Compound & Symmetry & System & Theory & Result \\
\hline
Pt2Co5Al7 & P2/m & - & TPSS & average DOS within approximately ±0.4 eV of the Fermi level 0.371 states/eV per atom; spin polarization near the Fermi level 39.91 %; maximum spin magnetic moment on a single atom 0.697 μ_B \\
Ni₃Al₂ & Fdd2 & palladium-for-nickel substitution (site 1 of 2), 1 in 18 & HSE06 hybrid DFT & average DOS within approximately ±0.4 eV of the Fermi level 0.357 states/eV per atom \\